DFT results

ZrMo₂Se₈ (C2/m)
functional: HLE17
electronic DOS in a window of about ±0.4 eV centered on the Fermi energy: 0.566 states/eV per atom

Nb₄WCr₃N₄ (Amm2)
functional: TASK
electronic DOS in a window of about ±0.4 eV centered on the Fermi energy: 0.336 states/eV per atom

CoNiSi₄ (Pmmn)
functional: r²SCAN
electronic DOS in a window of about ±0.4 eV centered on the Fermi energy: 0.177 states/eV per atom

Ta₆V₆PdPt₃ (R3)
functional: OFR2
electronic DOS in a window of about ±0.4 eV centered on the Fermi energy: 1.152 states/eV per atom

Ti2Si2O7 (C2/m), +2.25% uniaxial strain along [010]
functional: PBEsol
electronic DOS in a window of about ±0.4 eV centered on the Fermi energy: 0.484 states/eV per atom
spin polarization near EF: 85.33 %
maximum spin magnetic moment on a single atom: 0.692 Bohr magnetons
E_strain: 1.276 meV atom⁻¹
uniaxial normal stress (compression negative): 1.115 GPa

Ag₃Mn₃VS₈ (R-3m), ε_biax = -0.75% in the (0001) plane
functional: BEEF-vdW
electronic DOS in a window of about ±0.4 eV centered on the Fermi energy: 0.544 states/eV per atom
spin polarization near EF: 21.97 %
maximum spin magnetic moment on a single atom: 3.250 Bohr magnetons

Sc₂MnPt₉ (I4/mmm), 67% unlike-species pairs, I4/mmm ordering
functional: PBEsol
remark: not the ground state
electronic DOS in a window of about ±0.4 eV centered on the Fermi energy: 0.756 states/eV per atom
spin polarization near EF: 22.77 %
modulus of rigidity (Hill average): 101.3 GPa
Hill Young's modulus EH: 265.2 GPa
maximum zone-centre vibrational frequency of the computational cell: 258.0 cm^-1
maximum spin magnetic moment on a single atom: 3.805 Bohr magnetons

Y2BiS (Fd-3m)
functional: SOGGA
electronic DOS in a window of about ±0.4 eV centered on the Fermi energy: 0.378 states/eV per atom

TiV₃Mn₄ (Fmmm)
functional: MS-B86bl
electronic DOS in a window of about ±0.4 eV centered on the Fermi energy: 0.491 states/eV per atom
spin polarization near EF: -23.84 %
maximum spin magnetic moment on a single atom: 0.379 Bohr magnetons

Sr₄Pd₈Bi₃Sb (Fmm2), ε_biax = +3% in the (010) plane
functional: HSEsol
electronic DOS in a window of about ±0.4 eV centered on the Fermi energy: 0.303 states/eV per atom
E_strain: 13.67 meV atom⁻¹
direction-averaged in-plane stress σip (positive for tension): 2.969 GPa

NiAgB₂F₈ (P-3m1)
functional: MGGAC
remark: doubtful: the average over energy may be far from the value at the Fermi level itself, and can even change the other way
electronic DOS in a window of about ±0.4 eV centered on the Fermi energy: 0.304 states/eV per atom

UWB4 (Cmmm)
functional: PBEsol
electronic DOS in a window of about ±0.4 eV centered on the Fermi energy: 0.806 states/eV per atom
spin polarization near EF: 12.54 %